Simulation summary

1. LiFeZrSnO6 in R3: PBEsol+SOC (remark: not the ground state; doubtful) m_h* (harmonic average over directions) 2.438 m_e